Compound, Case, Method, Remark, Distance from the chromium centre to a ligand carbon atom [Å], C–Cr–C angle [deg]
gaseous Cr(CO)2⁻, "quartet, anion of: dicarbonylchromium", ωB97X-D3(BJ), a ground state's spin is unsure, 1.993, 180